Computed values

β-carborundum(110) surface, H-terminated 6.2 Å slab; PET-OMat-S+D3(BJ) (machine-learned potential); surface energy relative to the bulk and H2 molecules 0.099 J/m²
4H-germanium(0001) surface, H-terminated 20.0 Å slab; MACE-MPA-0 (machine-learned potential); surface energy relative to the bulk and H2 molecules 0.295 J/m²
ordered Si$_{0.25}$Ge$_{0.75}$(11$\bar{2}$0) surface (No. 160), H-terminated 6.0 Å slab; PET-MAD-S 1.6 (machine-learned potential); surface energy relative to the bulk and H2 molecules 0.379 J/m²
SnSiGe (Cm), (010) surface, 4.2 Å film, hydrogen-capped; PET-MAD-S 1.6 (machine-learned potential); surface energy relative to the bulk and H2 molecules 0.374 J/m²
SnGe$_{2}$C$_{3}$(010) surface (No. 44), H-terminated 10.0 Å slab; MACE-MPA-0 (machine-learned potential); surface energy relative to the bulk and H2 molecules -0.646 J/m²
α-elemental tin(111) surface (No. 227), H-terminated 18.8 Å slab; DFT-PBEsol; surface energy relative to the bulk and H2 molecules 0.389 J/m²
ordered Sn$_{0.5}$Ge$_{0.5}$(0001) surface (No. 166), H-terminated 14.1 Å slab; PET-MAD-S 1.6 (machine-learned potential); surface energy relative to the bulk and H2 molecules 0.520 J/m²
Si3Ge2Sn (Imm2), (100) surface, 4.1 Å film, hydrogen-capped; PET-OMAD-S (machine-learned potential); surface energy relative to the bulk and H2 molecules 0.233 J/m²
ordered Si$_{0.5}$Ge$_{0.5}$(100) surface (No. 45), H-terminated 10.2 Å slab; DFT-PBEsol; surface energy relative to the bulk and H2 molecules 0.239 J/m²
SnSi$_{2}$Ge$_{3}$(010) surface (No. 44), H-terminated 18.2 Å slab; DFT-PBEsol; surface energy relative to the bulk and H2 molecules 0.273 J/m²
diamond cubic Si (Fd-3m), (110) surface, 9.6 Å film, hydrogen-capped; SevenNet-0 (machine-learned potential); surface energy relative to the bulk and H2 molecules -0.038 J/m²
SiGe$_{5}$(100) surface (No. 119), H-terminated 6.0 Å slab; MACE-MPA-0 (machine-learned potential); surface energy relative to the bulk and H2 molecules 0.304 J/m²
SnSi$_{2}$(010) surface (No. 44), H-terminated 12.3 Å slab; DFT-PBEsol; surface energy relative to the bulk and H2 molecules 0.322 J/m²
ordered Ge$_{0.8}$Si$_{0.2}$(100) surface (No. 12), H-terminated 5.7 Å slab; SevenNet-0 (machine-learned potential); surface energy relative to the bulk and H2 molecules 0.243 J/m²
ordered Ge$_{0.25}$Si$_{0.75}$(11$\bar{2}$0) surface (No. 156), H-terminated 3.9 Å slab; DFT-PBE (remark: doubtful: it includes the strain energy of another functional's geometry); surface energy relative to the bulk and H2 molecules 0.174 J/m²
zinc-blende Si$_{0.5}$Sn$_{0.5}$(110) surface, H-terminated 6.4 Å slab; LAK (remark: doubtful: it includes the strain energy of another functional's geometry); surface energy relative to the bulk and H2 molecules 0.216 J/m²